First-principles data

intermetallic V2Mo2Al3 (0001) surface [R-3m], film 18.4 angstroms in thickness | r²SCAN | specific surface energy 2.21 J/m²
intermetallic BaMg2Sn2 (100) surface [P4/nmm], film 4.9 angstroms in thickness | BEEF-vdW (remark: doubtful: it includes the strain energy of another functional's geometry) | specific surface energy 0.65 J/m²
intermetallic Au3Ag2Sn3 (11-20) surface [P6_3/mcm], film 8.2 angstroms in thickness | WC (remark: doubtful: it includes the strain energy of another functional's geometry) | specific surface energy 0.81 J/m²
BaCu2Te2 [Pnma], (010) surface, 4.4 Å film | HSE06 | specific surface energy 0.36 J/m²
intermetallic Mn2PtNi9 (0001) surface [P-3m1], film 6.1 angstroms in thickness | r²SCAN (remark: doubtful: it includes the strain energy of another functional's geometry) | specific surface energy 2.18 J/m²
Al4N2PAs (11-20) surface [P3m1], film 7.0 angstroms in thickness | HSE06 (remark: doubtful: it includes the strain energy of another functional's geometry) | specific surface energy 0.29 J/m²
CsTl4I5 [Immm], (001) surface, 12.5 Å film | r²SCAN | specific surface energy 0.15 J/m²
Al2PAs [P-6m2], (11-20) surface, 10.9 Å film | PBEsol+D3(BJ) (remark: doubtful: it includes the strain energy of another functional's geometry) | specific surface energy 1.49 J/m²
yttrium indium selenide YInSe3 [P2_1/m], (100) facet, film 7.0 angstroms in thickness | GGA-PBEsol | specific surface energy 0.21 J/m²
Al5P2Sb3 (100) surface [I-4m2], film 6.2 angstroms in thickness | SevenNet-l3i5 (machine-learned potential) | specific surface energy 0.59 J/m²
YSO (110) surface [Cmce], film 10.2 angstroms in thickness | HISS+SOC (remark: doubtful: it includes the strain energy of another functional's geometry) | specific surface energy 1.16 J/m²
sodium copper chromium telluride Na2Cu2CrTe4 [C2/m], (010) facet, film 5.9 angstroms in thickness | HSE06 (remark: doubtful: it includes the strain energy of another functional's geometry) | specific surface energy 0.33 J/m²